First-principles data

| compound | symmetry | case | experiment | theory | remark | magnetic moment [μB/atom] |
|---|---|---|---|---|---|---|
| Pd4RuFe5 | Cmmm | (100) biaxial strain, ε = -1% | - | DFT-r2SCAN | - | 1.72 |
| Co3Si | Fm-3m | - | - | PBEsol+SOC | - | 0.93 |
| FeRuSrO6 | P312 | - | - | DFT-PBEsol | doubtful: a reported test of magnetic order or of stability may not show what is said of it | 0.01 |
| Co5Si | P-3m1 | - | - | DFT-PBEsol | - | 1.09 |
| FeLuSr2O6 | Fm-3m | (001) biaxial strain, ε = +1% | - | DFT-HSE06 | not the ground state | 0.30 |
| Co5Al | P-62m | - | - | DFT-r2SCAN | - | 1.38 |
| VS | F-43m | - | - | DFT-HSE06 | - | 1.20 |
| WNiO4 | P2/c | +4.5% uniaxial strain parallel to [010] | - | SCAN | - | 0.33 |
| murdochite-type MnMg6O8 | - | - | - | BEEF-vdW | - | 0.20 |
| CoAgCu6 | P2/m | - | - | DFT-PBEsol | - | 0.17 |
| MnRbSb | P4/nmm | - | - | DFT (LDA) | not the ground state | 1.32 |
| CeK3P2S8 | P21/c | - | - | DFT-r2SCAN | - | 0.07 |
| YCoGe | P63/mmc | on the lattice of UCoGe | - | DFT-PBEsol | - | 0.00 |
| Ta2TiWCo8 | P-4m2 | at 8 GPa | - | DFT-r2SCAN | - | 1.00 |
| Fe2Ca3O4Cl2 | I4/mmm | - | - | DFT-HSE06 | - | 0.73 |
| Fe2CoSe4 | C2/m | - | - | DFT-PBEsol | - | 0.36 |
| Ni7Re | Fm-3m | - | - | LDA (VWN) | - | 0.08 |
| Ir2FeIn | Pm-3m | - | - | DFT-PBEsol | - | 1.05 |
| ZrCo5Al2 | R-3m | - | - | DFT-r2SCAN | doubtful | 0.85 |
| delta-UGd6O12 | - | - | - | PBEsol+U | - | 2.21 |
| CrAg2O2 | P-3m1 | magnetic ordering: UUD | - | DFT-PBEsol | - | 0.16 |
| Ni4In | Imma | - | - | DFT-PBEsol | - | 0.17 |
| Cr2CdS4 thiospinel | - | - | saturation moment per atom 0.86 μB (spinel) | DFT-r2SCAN | - | 0.86 |
| VClBr3 | Pmn21 | at 2 GPa | - | DFT (LDA) | - | 0.20 |
| VW2S4Te2 | P3m1 | - | - | r2SCAN+D3(BJ) | - | 0.11 |
| Ga2ZnCo9 | P4/mmm | - | - | DFT-PBEsol | - | 1.04 |
| Ta3Co3Cu4 | P3m1 | - | - | DFT (LDA) | - | 0.44 |
| Ni5Fe2W | I4/mmm | - | - | DFT-r2SCAN | - | 0.73 |
| Rb2KRuF6 | Fm-3m | - | - | DFT-PBEsol | - | 0.10 |
| Ga3Co4Mo | I4/mmm | - | - | DFT-PBEsol | - | 0.39 |
| Zn6NiMn | I4/mmm | - | - | DFT-PBEsol | - | 0.00 |
| CrAu2 | Pnma | - | - | TM | not the ground state | 1.31 |